DFT results

Formula; Space group; Theory; Electron velocity roll-off from the peak field Ep to 2E_p [%]; Electron vd,max [10⁷ cm/s]; Electric field to reach 90% of the maximum electron drift velocity [kV/cm]; μe along the field (Monte Carlo) [cm²/(V s)]; Field Ep at the maximum of the electron velocity-field characteristic [kV/cm]; Average electron energy at 100 kV/cm [eV]
Zn5SeS4; I-4m2, no. 119; ensemble Monte Carlo (on r²SCAN's valleys corrected by HSE06); 35; 1.87; 49; 520; 64; 0.846
In7GaP8; F-43m, no. 216; ensemble Monte Carlo (on r²SCAN's valleys corrected by HSE06); 28; 2.31; 9.7; 4400; 15; 0.857
Li5MgZnAs3; P63mc; ensemble Monte Carlo (on r²SCAN's valleys corrected by HSE06); 21; 1.15; 19; 780; 27; 0.255
MgCdS2; I-42d, no. 122; ensemble Monte Carlo (on r²SCAN's valleys corrected by HSE06); 34; 1.82; 92; 280; 120; 0.247